Calculated properties

HSE06 predicts that orthorhombic CoTiSi (No. 62) has a V/N of 12.6 Å³/atom. TM gives RbHTe (P21/m) a directional harmonic mean hole mass ⟨1/mh*⟩⁻¹ of 0.703 mₑ. MACE-MPA-0 (machine-learned potential) predicts that monoclinic PtPdB (No. 10) (2/2 SL) (remark: doubtful: it relaxed to a cell whose proportions differ from the given one's by over 8%) has a Voigt–Reuss–Hill shear modulus of 36.83 GPa, a Young's modulus E in the Hill approximation of 104.1 GPa, a Poisson's ratio (Voigt–Reuss–Hill average) of 0.413, a polycrystalline longitudinal sound velocity of 4.374 km s⁻¹, an aggregate shear-wave velocity VS of 1.682 km s⁻¹ and a Debye temperature derived from elastic moduli of 239.8 K. HISS gives MgZnS2 (P3m1) (2 + 2 superlattice) an electron effective mass m* of 0.24 mₑ. SOGGA gives tetragonal Pd3Co4Fe (No. 139) an average DOS within approximately ±0.4 eV of the Fermi level of 1.068 states/eV per atom, a spin polarization ratio near the Fermi energy of -63.08 % and a maximum local spin moment of 2.756 μB. HSE06 predicts that Ir2Co3Ni3 (Pmn21) (2 + 2 superlattice) has a total magnetic moment per atom of 1.37 μ_B/atom. MACE-MPA-0 (machine-learned potential) gives monoclinic Mn2WCrO8 (No. 12) (2/2 SL) a Voigt–Reuss–Hill shear modulus of 24.96 GPa, a Young's modulus E in the Hill approximation of 63.00 GPa, a Poisson's ratio (Voigt–Reuss–Hill average) of 0.262, a polycrystalline longitudinal sound velocity of 4.159 km s⁻¹, an aggregate shear-wave velocity VS of 2.361 km s⁻¹ and a Debye temperature derived from elastic moduli of 319.4 K. HISS predicts that a sheet of ZnSnS2 (two monolayers in the same orientation, sulfur above sulfur) has a calculated E_gap of 0.00 eV.